Simulation summary

- Ga₂AlN₃ (gallium aluminum nitride) (space group No. 20): PBEsol (remark: without LO-TO splitting) top optical phonon 735 cm-1
- TlSbTeO₆ (space group No. 149): r2SCAN0 calculated smallest direct gap 4.469 eV
- Zr₄B₂TeSe (space group No. 187), same cell size and shape as Zr₄C₂TeSe: HISS calculated band gap 0.00 eV
- intermetallic SrLa₂ (space group No. 139): PET-OMat-S (machine-learned potential) shear modulus (Hill average) 9.99 GPa, Young's modulus (Hill average) 25.53 GPa, elastic constant C11 38.04 GPa, elastic constant C12 5.35 GPa, elastic constant C13 14.42 GPa, elastic constant C33 27.57 GPa
- Hf3NbC4 (space group Cmmm): r²SCAN volume 12.1 Å³/atom
- intermetallic LaCa₄Mg (space group No. 123): GAM energy of formation 0.02 eV/atom
- intermetallic MoAl₄ (space group No. 87): SevenNet-0 (machine-learned potential) (remark: doubtful: it relaxed to a cell whose proportions differ from the given one's by over 8%) shear modulus (Hill average) 14.01 GPa, Young's modulus (Hill average) 40.38 GPa, elastic constant C11 144.1 GPa, elastic constant C12 117.0 GPa, elastic constant C13 100.6 GPa, elastic constant C33 119.5 GPa
- intermetallic Ti₆AgAu (space group No. 200): WC density of states within about 0.4 eV of the Fermi level 1.163 states/eV per atom
- ZrOTe (space group No. 129): OFR2 calculated smallest direct gap 0.986 eV
- CuZnSn₂O₆ (copper zinc tin oxide) (space group No. 146): HSE06 largest spin moment on one atom 0.681 μB
- HfPdGe (hafnium palladium germanide) (space group No. 187): WC volume 16.6 Å³/atom
- intermetallic ScNi₅ (space group No. 216), +1.6% (111) biaxial strain, out-of-plane dimension fixed: r²SCAN lowest optical phonon at the zone centre (negative if imaginary) 99.52 cm⁻¹
- TiVN (titanium vanadium nitride) (space group No. 123): PBEsol calculated band gap 0.00 eV
- Ti8Fe2ZnCd (space group I4/mmm), +1.5% uniaxial strain along [001]: PET-OMat-S (machine-learned potential) lowest optical phonon at the zone centre (negative if imaginary) 98.18 cm⁻¹
- W2MoS6 (space group Cm), -1.2% biaxial strain in the (001) plane: rVV10 energy relative to the unstrained cell 2.491 meV/atom, mean in-plane stress, positive in tension -1.853 GPa
- In2GaAlP4 (space group P3m1), at 8 GPa: optB88-vdW volume 21.6 Å³/atom